Computed values

1. HBr-treated TiO$_{2}$ anatase (101) (bare before treatment, 7.8 HBr/nm² adsorbed), reaction HBr(g) → HBr(surface, split or whole), 1.16 nm² slab cell: HSE06//r2SCAN+rVV10 (remark: not checked against measurements; a rebuilt layer, which a real surface needn't reach) mean reaction energy (from zero up to this coverage) -0.67 eV, mean reaction energy (from 5.2 per nm² up to this coverage) -0.02 eV
2. gas-phase reaction cymene → cyclo[C(C(CH2)(CH3))CHCHC(CH3)CHCH] + H2, cymene: p-cymene: ωB97M(2)//PBE0-D3(BJ) (remark: not checked against measurements) reaction enthalpy at 298 K 120.6 kJ/mol
3. clean TiN(100) surface, RuO4 adsorbed on a full inhibitor layer of trichloro(propyl)silane (bound by Si(nPr)Cl3 → SiC3H7Cl2* + Cl*; 1.7 per nm²), in-plane cell area 1.78 nm²: r2SCAN+rVV10 (remark: its electronic state is in doubt) shortest distance from the molecule's O to the surface's Ti 1.73 Å, height of the precursor's Ru above the undisturbed layer's top heavy atom -2.1 Å, net Bader charge of the adsorbed molecule -1.63 e
4. SiCl$_{2}$SiCl$_{3}$ on Si-terminated tetragonal MoSi$_{2}$(112): rev-vdW-DF2 net Bader charge on the adsorbate -0.29 e, work function change on adsorption (one adsorbate per 1.24 nm²) 0.43 eV, highest harmonic wavenumber of the adsorbate 573 cm-1
5. Si$_{0.5}$Ge$_{0.5}$(100) 2×1 with a single Cl bonded to each dimer atom, etch step (*Ge)2GeCl2 + HCl(g) → (*Ge)GeCl3 + *GeH (HCl breaking the Ge-Ge back bond; once the site has reacted with 1 Cl2), at a site where one Ge atom starts bonded to Cl at 2.14, Cl at 2.25, Ge at 2.43, Ge at 2.53 Å, 1.22 nm² cell: transition-state theory on RPBE//r2SCAN+rVV10 (remark: r2SCAN+rVV10 missed its lab check on barriers; includes the strain of a crowded layer; one random arrangement of the alloy) log10 of the rate of crossing the barrier in s⁻¹ (from the gas at 1 Torr, per free site, 25 °C) -17.6, log10 of the rate of crossing the barrier in s⁻¹ (from the gas at 1 Torr, per free site, 250 °C) -8.5, log10 of the rate of crossing the barrier in s⁻¹ (from the gas at 1 Torr, per free site, 600 °C) -3.6, log10 of the rate constant of crossing the barrier in s⁻¹ (from the adsorbed state, 25 °C) -10.4
6. non-crystalline Al$_{2}$O$_{3}$ with fluorine at an areal density of 7.2 atoms/nm², band of the antisymmetric Al-F stretch of F bonded to two Al (mixed with the motion of the slab's own bonds; one mode per cell), 1.1 nm² per periodic cell: r2SCAN+rVV10 (remark: such values missed their lab check in r2SCAN+rVV10; one small patch, and a learned potential made the glass; less sure, as it couples to atoms that were held) harmonic wavenumber 579 cm-1
7. reaction Ti(CH3CH(CH3)O)4(g) + 5 AlH3(N(CH3)3)(g) → TiAl(s) + 4 AlH2(CH3CH(CH3)O)(g) + 5 N(CH3)3(g) + 7/2 H2(g): ωB97M(2) with measured sublimation enthalpies and rev-vdW-DF2's formation energy of the solid (remark: the same calculation in ωB97M-V missed its lab check) reaction enthalpy at 298 K 3.74 eV
8. wz-ZnO:Na,Sc with 4.17% Na and 4.17% Sc as percentages of all cation sites, unstressed single-domain crystal, disorder represented by a single Zn$_{44}$Na$_{2}$Sc$_{2}$O$_{48}$ quasirandom cell: DFT-PBEsol (remark: not checked against measurements) elastic constant C11 192 GPa, elastic constant C12 119 GPa, elastic constant C13 105 GPa, elastic constant C33 191 GPa, elastic constant C44 35 GPa
9. gas-phase reaction SeH(CF3) → Se + CHF3: ωB97M(2)//PBE0-D3(BJ) (remark: not checked against measurements) reaction enthalpy at 298 K 140.7 kJ/mol
10. Ir(111), with a quarter layer of O in fcc hollows (2×2), surface O atom (bonded to Ir, and to Si of the adsorbate; 0.8 Å above the adsorbate-free surface's top heavy atom) beside reacted SiMeCl3 (split into CH3Cl2Si (on Ir and O) and Cl (on Ir)), coverage 0.98 per nm²: PBEsol ΔSCF on r2SCAN+rVV10 geometries (remark: its lab check passed, but had no case like this; other products may be lower) core-level O 1s binding energy (from the Fermi level, calibrated to one measured line) 529.89 eV
11. underdense amorphous InGaZnO$_{4}$ of density 5.24 g/cm³, H atom (neighbours In at 1.92 Å (which has 5 O), In at 2.17 Å (5 O); nearest O at 2.53 and 2.60 Å) at an O vacancy holding two H (charge 0; as two H on metals; the missing O was bonded to 2 In and 2 Zn; nearest metals Zn at 2.1 Å, In at 2.2 Å, Zn at 2.6 Å, In at 3.2 Å and Ga at 3.4 Å): LAK on r2SCAN geometries (remark: such values missed their lab check, which had only other elements; a learned potential made the glass; includes a lasting rearrangement of the glass) quadrupole coupling C_Q of ²H 0.034 MHz, field-gradient asymmetry η 0.58
12. the reaction MoOCl4* → MoCl4* + O* on Mo(110) precovered with 10.7 NH per nm², 1.12 nm² cell: r2SCAN+rVV10//rev-vdW-DF2 (remark: the same calculation in rev-vdW-DF2 missed its lab check on clean surfaces' barriers; the layer rearranges into a higher form than its reference, and a lower one may exist) activation barrier from the adsorbed reactant 0.58 eV, energy of the transition state relative to the gas-phase reactant -3.46 eV, energy of the transition state less that on the clean surface, both relative to the gas 3.15 eV
13. an isolated pair of neutral S and Au atoms, lowest electronic state found, positive if the Au end is positive: scalar-relativistic r2SCAN dipole moment (1.3 Å apart) 1.43 D, dipole moment (1.4 Å apart) 1.63 D, dipole moment (1.5 Å apart) 1.80 D, dipole moment (1.6 Å apart) 1.95 D, dipole moment (1.8 Å apart) 2.20 D, dipole moment (2 Å apart) 2.36 D
14. 4-atom Mn cluster on the bare GaN(10$\bar{1}$0) surface, unreacted with the surface: rev-vdW-DF2 (remark: the same calculation in r2SCAN+rVV10 missed its lab check; a much lower form may have been missed; the flat form isn't level) energy of the heaped or upright form less the flat-lying form 0.92 eV
15. amorphous SiO$_{2}$ with an OH coverage of 4.1 nm⁻², etch step (*O)2SiF2 + HCl(g) → (*O)SiClF2 + *OH (HCl breaking the Si-O back bond; once the site has reacted with 1 HF), one Si at the site coordinated before the step to F at 1.57 and 1.57 Å and O at 1.61 and 1.61 Å, 1.45 nm² simulation cell: HSE06-D3(BJ)//r2SCAN+rVV10 (remark: r2SCAN+rVV10 missed its lab check on barriers; one patch of a glass that a learned potential made; one site of one small amorphous model; the surface is metastable, as it has a lower form) activation barrier (from the adsorbed state) 1.41 eV, transition-state energy (relative to the separated reactants) 0.91 eV, reverse barrier 0.96 eV
16. monoclinic HfO$_{2}$ (P2$_{1}$/c, monoclinic), complex formed by an oxygen monovacancy and an oxygen monovacancy, lowest-energy structure taken separately for each charge: DFT-HSE06 (remark: the supercell may bias an open shell's anisotropy; not checked against measurements) change in formation energy at a hydrostatic volume change of -1.5% (charge -1, Fermi level at the valence band top) -39 meV, change in formation energy at a hydrostatic volume change of +1.5% (charge -1, Fermi level at the valence band top) 43 meV, change in formation energy at -2% biaxial strain in the (001) plane (charge -1, Fermi level at the valence band top) 36 meV, change in formation energy at +2% biaxial strain in the (001) plane (charge -1, Fermi level at the valence band top) -76 meV, change in formation energy at -1% strain under uniaxial stress along [100] (charge -1, Fermi level at the valence band top) 53 meV, change in formation energy at +1% strain under uniaxial stress along [100] (charge -1, Fermi level at the valence band top) -56 meV
17. Cu atom inserted into amorphous TiB$_{2}$, initially placed in the largest voids and relaxed, averaged over sites: PBEsol on r2SCAN geometries (remark: the same calculation in r2SCAN missed its lab check; a learned potential made the glass; the glass settled further at some sites; other atoms move most in some hops; single hops understate the barrier to diffusion) barrier of the easiest single hop 1.92 eV, solution energy at the easiest hop's saddle (against bulk Cu) 1.71 eV
18. pristine W(110), reaction Mo(CO)6 → Mo(CO)5* + CO* at a full inhibitor layer of benzaldehyde (bound by benzaldehyde → C7H5O* + ½ H2; 2.0 per nm²), less one molecule per cell,, at a gas pressure of 10 Pa, in a 1.48 nm² simulation cell: transition-state theory on optB88-vdW//r2SCAN+rVV10 (remark: not checked against measurements; from a constrained structure, not a true saddle; with estimated vibrations) log10 of the rate constant of the reaction from the adsorbed state in s⁻¹ (250 °C) 12.5
19. HfZrO4 (P21), Sb on Zr's site, an ordered alloy: DFT-HSE06 (remark: this method missed its lab check) highest stable charge 1 e, lowest stable charge -1 e
20. vacant N site near the junction of Si$_{3}$N$_{4}$ with the (001) surface of Si, 3.7 Å into the amorphous Si3N4 from interface 1, total charge +1, reaction: the N vacancy + H2 → 2 H on its cations: HISS + transition-state theory with a kT/h prefactor (remark: one path at one site in one model; a route with other bond changes is lower; not checked against measurements) log10 of the zero-point-corrected forward rate per second (at 125 °C) -8.7, log10 of the zero-point-corrected forward rate per second (at 400 °C) 0.3, log10 of the zero-point-corrected reverse rate per second (at 125 °C) -22.7, log10 of the zero-point-corrected reverse rate per second (at 400 °C) -7.9
21. reaction Rh(C2H4)2(acac)(g) + 1/2 CH3CH2OH(g) → Rh(s) + 3/2 CH2CO(g) + 2 C2H4(g) + C2H2(g) + CO(g) + 5/2 H2(g), acac: acetylacetonate: RPBE//rev-vdW-DF2 (remark: this method missed its lab check, putting depositions too far uphill) electronic reaction energy 5.79 eV, reaction free energy with each gas at 1 bar (200 °C) 0.24 eV, reaction free energy with each gas at 1 bar (300 °C) -0.72 eV, reaction free energy with each gas at 1 bar (400 °C) -1.69 eV
22. free pair of neutral hafnium and rhenium atoms, zero of energy at infinitely separated atoms, lowest electronic state obtained: scalar-relativistic PBE0 (remark: not checked against measurements) interaction energy (0.45 Å apart) 7145.4 eV, interaction energy (0.5 Å apart) 5020.7 eV, interaction energy (0.6 Å apart) 2543.6 eV, interaction energy (0.7 Å apart) 1363.0 eV, interaction energy (0.8 Å apart) 765.9 eV, interaction energy (0.9 Å apart) 441.1 eV
23. diamond-cubic Ge (Fd-3m), Hf migration by the interstitial mechanism, path: the lowest for long-range travel, charge +2: DFT-HSE06 (remark: the same calculation in r2SCAN missed its lab check) migration volume (positive if pressure raises the barrier) 13.3 Å³, slope of the migration barrier with tensile biaxial strain in the (001) plane -78 meV/%, slope of the migration barrier with tensile strain under uniaxial stress along [110] (minimum over orientations) -45 meV/%, slope of the migration barrier with tensile strain under uniaxial stress along [110] (maximum over orientations) -32 meV/%
24. vapor-phase elimination of atomic F from CH$_{3}$CF$_{3}$ to give CH$_{3}$CF$_{2}$, parent molecule: 1,1,1-trifluoroethane: ωB97M-V//ωB97X-D3(BJ) (remark: not checked against measurements) bond dissociation energy at 0 K 5.47 eV